AlCuIr (No. 47) | PBEsol | volume: 15.8 Å³/atom
ordered Si0.125Ge0.875 (No. 25), +2% (100) biaxial strain | Tersoff (force field) | volume: 23.0 Å³/atom